Calculated properties

Sc4Rh2NiGa (R-3m), (10-10) surface, 3.9 Å film by PET-OMat-S (machine-learned potential) → specific surface energy 1.35 J m-2
MoIr5 (C2/m), (010) surface, 5.8 Å film by r2SCAN+D3(BJ)-ATM → specific surface energy 3.61 J m-2
ScCo (Pm-3m), (110) surface, 10.9 Å film by PET-OMat-S+D3(BJ) (machine-learned potential) → specific surface energy 2.18 J m-2
orthorhombic Sb2O3 (001) (Pccn), 5.4 Å slab by MACE-MPA-0 (machine-learned potential) (remark: doubtful) → specific surface energy 0.57 J m-2
Sr5Ca (010) (Pmmn), 12.5 Å slab by rev-vdW-DF2 (remark: doubtful: it includes the strain energy of another functional's geometry) → specific surface energy 0.47 J m-2
Cs2Ge3Te5 (C2/m), (010) surface, 4.3 Å film by r²SCAN → specific surface energy 0.16 J m-2
MgPd5Ag4 (P4/mmm), (110) surface, 8.9 Å film by vdW-DF-C09 (remark: doubtful: it includes the strain energy of another functional's geometry) → specific surface energy 1.61 J m-2
BaMg3 (0001) (P63/mmc), 5.4 Å slab by r²SCAN (remark: doubtful: it includes the strain energy of another functional's geometry) → specific surface energy 0.48 J m-2
CaYCu2Ga4 (110) (Amm2), 8.9 Å slab by SevenNet-l3i5 (machine-learned potential) → specific surface energy 1.04 J m-2
GaAlAsSb (11-20) (R3m), 6.3 Å slab by HSE06 (remark: doubtful: it includes the strain energy of another functional's geometry) → specific surface energy 0.64 J m-2
TiSnS4 (010) (P21/c), 9.2 Å slab by PET-MAD-S 1.6 (machine-learned potential) → specific surface energy -0.18 J m-2
Pb4SSe3 (C2/m), (010) surface, 8.6 Å film by HSE06 → specific surface energy 0.24 J m-2
Cs2GeCl5Br (100) (I4mm), 14.7 Å slab by MS1 (remark: doubtful: it includes the strain energy of another functional's geometry) → specific surface energy 0.10 J m-2
MgHg2Se3 (100) (Imm2), 4.3 Å slab by SevenNet-l3i5 (machine-learned potential) → specific surface energy 0.18 J m-2
PtBi2 (110) (Pnnm), 8.6 Å slab by LDA (remark: doubtful: it includes the strain energy of another functional's geometry) → specific surface energy 0.92 J m-2
CaSn4Se6 (100) (Cmm2), 8.7 Å slab by PBEsol+D3 (remark: doubtful: it includes the strain energy of another functional's geometry) → specific surface energy 0.48 J m-2